Ge2Sb2S5 (Cm), +1.6% strain along the [001] axis, no transverse cell relaxation; r²SCAN (remark: doubtful: the cells may differ in a second way, such as a distortion that only some of them made, so their differences needn't come from the stated change); mean distance to the nearest neighbour 2.459 Å; shortest distance from Ge to its first shell of neighbours 2.354 Å; longest distance from Ge to its first shell of neighbours 3.309 Å
Li2NbBiO6 (R-3); SevenNet-0 (machine-learned potential); shear modulus (Hill average) 58.00 GPa; Young's modulus (Hill average) 144.1 GPa; elastic constant C11 172.0 GPa; elastic constant C12 47.63 GPa; elastic constant C13 60.35 GPa; elastic constant C33 158.6 GPa